Computed values

O vacancy near the amorphous Al₂O₃/amorphous In₃GaZn₂O₈ interface, 0.4 Å into the amorphous Al2O3 from interface 1, at a site bonded to 3 Al by HISS (remark: one site in one model; one charge is only metastable; the same calculation in HSE06 missed its lab check) => transition level above valence band of amorphous In3GaZn2O8 (+1/0) 3.44 eV
O vacancy near the amorphous HfO₂/amorphous In₃GaZn₂O₈ interface, 2.9 Å into the amorphous In3GaZn2O8 from interface 1, at a site bonded to 2 Ga + 2 In by TASK (remark: one site in one model; one charge is only metastable; the glass itself may hold the carrier; includes a wider rearrangement of the stack; not converged with the cell's size; a charge may be bound only by the small cell; a lower structure may be missing; the same calculation in HSE06 missed its lab check) => transition level above valence band of amorphous In3GaZn2O8 (+2/+1) 2.46 eV